First-principles data

gaseous Co(CO)(NO)(SMe2)⁻, doublet, anion of: carbonyl(dimethyl sulfide)(nitrosyl)cobalt
functional: ωB97X-D3(BJ)
Hirshfeld spin population on the nitrosyl ligand: 1.47
Hirshfeld spin population on the dimethyl sulfide ligand: 0.05